Computed values

At the r2SCAN+rVV10//rev-vdW-DF2 level, NH3 on the (0001) surface of ruthenium precovered with 11.8 oxygen atoms per nm² (in-plane cell area 1.02 nm²) (remark: the same calculation in rev-vdW-DF2 missed its lab check on clean surfaces) shows an adsorption energy E_ads (negative = bound) of -1.85 eV and a ΔΔE_ads vs. clean surface (positive = weaker binding) of -0.54 eV. According to ωB97M-V//r2SCAN+rVV10, RuCp2 adsorbed on hydroxylated wurtzite ZnO(0001), with 5.6 bridging OH per nm² (undissociated, 0.92 molecules/nm²) (remark: not checked against measurements; the slab has an unscreened polarization field) has an adsorption energy (negative if bound) of -0.80 eV. According to RPBE-D3//r2SCAN+rVV10, CHF3 adsorbed on Si(100)-(2×1), with one Cl on each dimer atom (coverage 0.85 per nm², intact) (remark: not checked against measurements) has an adsorption energy (negative if bound) of -0.13 eV. At the RPBE-D3//r2SCAN+rVV10 level, O2 adsorbed on the clean m-HfO2(001) surface (undissociated, 0.95 molecules/nm²) (remark: not checked against measurements; the surface is metastable, as it has a lower form) shows an adsorption energy (negative if bound) of 0.24 eV. According to RPBE//rev-vdW-DF2, SiH3I on (131)-oriented C54 TiSi2 with a mixed Si/Ti terminating layer (crystal axes chosen so that a < b < c) (remark: the same calculation in rev-vdW-DF2 missed its lab check; some starts fell apart, so it may be short-lived) has an adsorption energy E_ads (negative = bound) of -0.79 eV and a formation energy relative to SiH4(g), HI(g) and H2(g) of -1.41 eV. At the ωB97M-V//r2SCAN+rVV10 level, hexafluorobutadiene adsorbed on bare Ge(100), with buckled dimers (p(2×2)) (undissociated, 0.78 molecules/nm²) (remark: the same calculation in r2SCAN+rVV10 missed its lab check) shows an adsorption energy (negative if bound) of -2.28 eV. According to HSE06-D3//r2SCAN+rVV10, N2 adsorbed on Si0.5Ge0.5(100) with OH on the Si and H on the Ge of each dimer, on alternate sides of the row (undissociated, 0.82 molecules/nm²) (remark: not checked against measurements; one random arrangement of the alloy) has an adsorption energy (negative if bound) of -0.17 eV. According to ωB97M-V//r2SCAN+rVV10, Si2H6 adsorbed on hydroxylated anatase TiO2(001), with 4.7 terminal OH per nm² (coverage 0.78 per nm², intact) (remark: not checked against measurements; the real surface's reconstruction is left out; at best metastable, as a reacted form is lower in r2SCAN+rVV10) has an adsorption energy (negative if bound) of -0.47 eV. At the rev-vdW-DF2//r2SCAN+rVV10 level, EtCOOH adsorbed on fluorinated α-Al2O3(0001), with 15.3 bridging F per nm² (undissociated, 0.73 molecules/nm²) (remark: not checked against measurements) shows an adsorption energy (negative if bound) of -0.29 eV. At the rev-vdW-DF2 level, NO on clean Ta(110) (undissociated, 0.81 molecules/nm²) (remark: the same calculation in r2SCAN+rVV10 missed its lab check; at best metastable, as a reacted form is lower in r2SCAN+rVV10) shows an adsorption energy (negative if bound) of -4.80 eV. According to RPBE, NH adsorbed on the clean RuAl(110) surface (undissociated, 1.00 molecules/nm²) (remark: the same calculation in r2SCAN+rVV10 missed its lab check) has an adsorption energy (negative if bound) of -4.49 eV. According to RPBE-D3//r2SCAN+rVV10, 1,3-cyclohexadiene adsorbed on α-cristobalite SiO2(101) with 4.9 single silanols per nm² (undissociated, 0.61 molecules/nm²) (remark: the same calculation in r2SCAN+rVV10 missed its lab check) has an adsorption energy (negative if bound) of -0.57 eV. According to r2SCAN+rVV10, GeH4 adsorbed on the amorphous InGaZnO4 surface carrying 6.9 OH per square nanometre (undissociated, 0.86 molecules/nm²) (remark: not checked against measurements; one small patch, and a learned potential made the glass; the surface is metastable, as it has a lower form) has an adsorption energy (negative if bound) of -0.37 eV. According to rev-vdW-DF2, fluorine adatom on a clean platinum (111) surface (coverage of 0.94 nm⁻²) (remark: the same calculation in r2SCAN+rVV10 missed its lab check) has an adsorption energy (negative if bound) of -3.10 eV and an energy of adsorption from half an isolated F2 molecule of -1.92 eV. According to rev-vdW-DF2, an atomic I adsorbate on the Si-terminated TiSi(210) slab (bulk lattice parameters b < c < a) (remark: this method missed its lab check) has an adsorption energy E_ads (negative = bound) of -2.72 eV and a ΔE_form (ref. HI(g) and H2(g)) of -1.59 eV. According to rev-vdW-DF2, Cu(111) with adsorbed CH3CN (remark: this method missed its lab check) has an adsorption energy E_ads (negative = bound) of -0.48 eV and a formation energy relative to CH4(g), NH3(g) and H2(g) of 2.93 eV.